Computed values

SrCaYO3 [C2/m, monoclinic] | MACE-MPA-0 (machine-learned potential) | formation energy -2.93 eV/atom
CdGeTeO6 [P312, trigonal], neutral O vacancy (VO), relative to the pure elements, supercell of 27 atoms | LAK (remark: doubtful: it includes the strain energy of another functional's geometry) | formation energy 3.28 eV
(110)-oriented TaRu2Fe surface [Fm-3m, cubic], film thickness 4.3 Å | GGA-PBEsol | magnetic moment 0.90 μB/atom
ordered Ti2CS0.5Se0.5 [P-6m2, hexagonal], Cl-for-S substitution (ClS), sublattice concentration 1/4 | r2SCAN+SOC | density of states within about 0.4 eV of the Fermi level 0.351 states/eV per atom